Relaxed structures from a DFT study of the reaction CO* → C* + O* on Ni/Si-terminated NiSi(111) precovered with 8.6 CO per nm²

They can include metastable forms and reference structures, such as a clean host or a free molecule. Learned potentials proposed many of the starting structures, and made any amorphous part.

A slab (C10Ni42O10Si48), relaxed in rev-vdW-DF2 with the first 51 atoms held:
110
Lattice="12.2077 0 0 -3.6401 9.4845 0 0 0 25" pbc="T T F"
Si 10.925 0.632 6
Si 5.643 3.794 6
Si 0.36 6.955 6
Ni 10.224 2.833 6.214
Ni 4.942 5.995 6.214
Ni -0.341 9.156 6.214
Si 5.426 0.475 6.349
Si 0.144 3.637 6.349
Si 7.069 6.798 6.349
Si 1.746 1.488 6.425
Si 8.671 4.65 6.425
Si 3.389 7.811 6.425
Ni 3.874 2.291 6.56
Ni -1.409 5.453 6.56
Ni 5.516 8.614 6.56
Si 8.455 1.331 6.774
Si 3.172 4.492 6.774
Si -2.11 7.654 6.774
Ni 6.365 2.25 7.511
Ni 1.083 5.412 7.511
Ni 8.008 8.573 7.511
Ni -0.119 1.743 7.78
Ni 6.806 4.905 7.78
Ni 1.523 8.066 7.78
Si 9.998 2.662 8.517
Si 4.716 5.824 8.517
Si -0.567 8.985 8.517
Ni 2.372 1.702 8.731
Ni 9.297 4.863 8.731
Ni 4.015 8.025 8.731
Si 6.102 0.357 8.942
Si 4.499 2.505 8.866
Si 0.82 3.518 8.942
Si -0.783 5.667 8.866
Si 7.745 6.68 8.942
Si 6.142 8.828 8.866
Ni 8.229 1.16 9.077
Ni 2.947 4.321 9.077
Ni -2.336 7.483 9.077
Si 0.603 0.2 9.291
Si 7.528 3.361 9.291
Si 2.246 6.522 9.291
Ni 10.721 1.119 10.028
Ni 5.438 4.28 10.028
Ni 0.156 7.441 10.028
Ni 4.236 0.612 10.296
Ni -1.046 3.773 10.296
Ni 5.879 6.934 10.296
Si 2.147 1.531 11.033
Si 9.072 4.692 11.033
Si 3.789 7.854 11.033
Ni 1.429 3.72 11.184
Ni 8.371 6.874 11.197
Ni 6.688 0.59 11.257
Si 8.84 1.39 11.341
Si 3.561 4.533 11.386
Si -1.713 7.711 11.359
Si 6.872 8.711 11.435
Si 5.167 2.397 11.512
Si -0.079 5.518 11.546
Ni 0.387 0.017 11.639
Ni 7.29 3.199 11.621
Ni 2.024 6.326 11.571
Si -0.305 2.247 11.85
Si 1.34 8.556 11.849
Si 6.568 5.417 11.865
Ni -0.758 9.477 12.547
Ni 9.736 3.113 12.582
Ni 4.443 6.318 12.588
Ni 4.974 8.951 12.608
Ni 3.305 2.658 12.818
Ni -1.998 5.809 12.798
Si 1.25 3.552 13.512
Si 8.2 6.658 13.513
Si 6.439 0.419 13.618
Si 9.54 1.16 13.874
Ni 5.826 2.663 13.891
Si 7.906 3.785 13.873
Si 4.224 4.386 13.939
Si 2.497 6.691 13.88
Si -1.029 7.585 13.873
Ni 7.482 8.87 13.885
Si 1.051 0.457 13.963
Ni 0.316 5.698 14.108
Ni -0.578 2.121 14.22
Ni 1.092 8.479 14.194
Si -1.524 4.26 14.341
Ni 6.298 5.449 14.258
Si 5.421 7.574 14.268
C 8.061 0.143 14.502
Si 3.461 1.177 14.551
C 3.185 5.387 15.269
C -1.987 8.492 15.319
O 4.626 8.563 15.429
C 5.994 2.372 15.645
C 9.167 4.108 15.556
C 7.366 8.72 15.661
C 0.203 5.627 15.906
C -0.414 2.211 16.006
C 1.265 8.562 15.982
C 6.28 5.52 16.056
O 3.11 5.369 16.463
O -2.081 8.315 16.493
O 8.892 4.124 16.709
O 6.175 2.19 16.766
O 7.358 8.632 16.807
O -0.249 2.277 17.14
O 0.147 5.575 17.052
O 1.454 8.61 17.111
O 6.237 5.591 17.198
